{"compound": "ordered Mg₀.₂Cd₀.₈S₀.₂Se₀.₈(100)", "space_group": "Imm2, no. 44", "system": "t_film = 6.4 Å", "method": "DFT-PBEsol", "surface energy σ [J/m^2]": 0.4}
{"compound": "CoNiAl₂", "space_group": "Fm3̄m, no. 225", "system": "Ag at the Co position, 1/8 substitution", "method": "optB86b-vdW", "DOS within ~0.4 eV of EF [states/eV per atom]": 0.573, "spin polarization near EF [%]": -10.93, "net spin magnetisation per cell [μB]": 3.441, "largest on-site spin moment [μB]": 0.448}
{"compound": "MgHfTiO₅", "space_group": "C2/m, no. 12", "method": "SevenNet-l3i5+D3(BJ) (machine-learned potential)", "lowest optical phonon frequency at Γ (imaginary shown as negative) [1/cm]": 83.68}
{"compound": "Ti₈C₅", "space_group": "R3̄m, no. 166", "system": "B at the C position (site 3 of 3), 1/10 substitution", "method": "DFT (r2SCAN)", "cell parameter a [angstrom]": 6.145, "c-axis length [angstrom]": 14.99, "⟨d⟩ from the doped site to its 6 NNs [angstrom]": 2.220, "relative change in mean atomic volume [%]": 1.406}